First-principles data

Q: What does MS0 give for a Ge atom occupying an Al lattice site in rhombohedral bismuth ruthenium aluminum oxide BiRu2AlO6 (R3, rhombohedral) (substituted fraction x = 1/4)?
A: The density of states within about 0.4 eV of the Fermi level is 0.318 states/eV per atom, the spin polarisation near the Fermi level is -66.08 %, the net spin moment of the cell is 7 μB and the largest spin moment on one atom is 1.066 μB.

Q: What does TM give for a neutral Al vacancy (10-fold site) in orthorhombic intermetallic Y3Co2Al9 (Immm, orthorhombic) (cell size N_atoms = 28)?
A: The density of states within about 0.4 eV of the Fermi level is 0.506 states/eV per atom.

Q: What does DFT-r2SCAN give for an Ag atom occupying a Rh lattice site (next to 8 Ti) in trigonal intermetallic Ti3MoRh2 (P-3m1, trigonal) (substituted fraction x = 1/12)?
A: The density of states within about 0.4 eV of the Fermi level is 0.549 states/eV per atom.

Q: What does DFT-PBEsol give for a neutral Ir vacancy in cubic intermetallic ScTiIrCo (F-43m, cubic) (cell size N_atoms = 32)?
A: The density of states within about 0.4 eV of the Fermi level is 0.693 states/eV per atom, the spin polarisation near the Fermi level is 16.94 %, the net spin moment of the cell is 4.981 μB and the largest spin moment on one atom is 1.018 μB.

Q: What does r2SCAN+SOC give for Sc2SbBi (R-3m)?
A: The density of states within about 0.4 eV of the Fermi level is 0.192 states/eV per atom.

Task: estimate the DFT-HSE06 result for a neutral Y antisite on the Ag site (6-fold site) in cubic intermetallic YAg5 (F-43m, cubic) (cell size N_atoms = 24).
Answer: density of states within about 0.4 eV of the Fermi level 0.374 states/eV per atom

Q: What does DFT-PBEsol give for a Mn atom occupying an Al lattice site in D03 Cu3Al (substituted fraction x = 1/8)?
A: The density of states within about 0.4 eV of the Fermi level is 0.310 states/eV per atom, the spin polarisation near the Fermi level is -12.45 %, the net spin moment of the cell is 3.963 μB and the largest spin moment on one atom is 3.652 μB.

Q: What does MS-PBEl give for tetragonal intermetallic BaRhIrSn2 (P4/nmm, tetragonal)?
A: The density of states within about 0.4 eV of the Fermi level is 0.659 states/eV per atom.

Task: estimate the DFT-PBEsol result for Hf2TeSe7 (Pm).
Answer: density of states within about 0.4 eV of the Fermi level 0.199 states/eV per atom, shear modulus (Hill average) 32.04 GPa, Young's modulus (Hill average) 73.92 GPa, highest zone-centre vibration of the computed cell 225.4 cm⁻¹, energy of mixing from HfTe4 and HfSe4 in the P4/mcc structure 1.751 meV/atom and Poisson's ratio (Hill average) 0.154

Q: What does DFT-HSE06 give for a neutral Al vacancy in SrZn2AlSi (I4mm) (25-atom cell)?
A: The density of states within about 0.4 eV of the Fermi level is 0.275 states/eV per atom.

Q: What does r2SCAN+rVV10 give for tetragonal intermetallic ScPt2Ag (I4/mmm, tetragonal)?
A: The density of states within about 0.4 eV of the Fermi level is 0.330 states/eV per atom.

Q: What does DFT-r2SCAN give for a Zn atom occupying a Pd lattice site in rhombohedral intermetallic Sc4PdNi2Cu (R-3m, rhombohedral) (substituted fraction x = 1/4)?
A: The density of states within about 0.4 eV of the Fermi level is 0.653 states/eV per atom.

Q: What does OFR2 give for a Fe atom occupying a Mo lattice site in tetragonal niobium titanium molybdenum carbide Nb2TiMoC4 (I-4m2, tetragonal) (substituted fraction x = 1/4)?
A: The density of states within about 0.4 eV of the Fermi level is 0.437 states/eV per atom, the spin polarisation near the Fermi level is -2.28 %, the net spin moment of the cell is 3.857 μB and the largest spin moment on one atom is 2.964 μB.

Task: estimate the r2SCAN+SOC result for In2GaBSb4 (Pmm2).
Answer: density of states within about 0.4 eV of the Fermi level 0.064 states/eV per atom

Task: estimate the DFT-HSE06 result for a C atom occupying a Si lattice site in hexagonal pentatitanium trisilicide (P6_3/mcm, hexagonal) (5.56% C doping).
Answer: density of states within about 0.4 eV of the Fermi level 0.415 states/eV per atom

Task: estimate the DFT-HSE06 result for orthorhombic Hf6CN5 (Cmmm, orthorhombic).
Answer: density of states within about 0.4 eV of the Fermi level 0.226 states/eV per atom